Formula	Space group	Method	Result
hexagonal Na3BO3	P6_3/m	r2SCAN	density 2.51 g/cm³; energy above competing phases 30 meV/atom; cohesive energy 4.68 eV/atom
tetragonal ordered WGe0.5Si1.5	P4mm	r2SCAN	density 10.50 g/cm³; energy above competing phases 50 meV/atom; cohesive energy 5.82 eV/atom; states at Fermi level 0.07 per eV per atom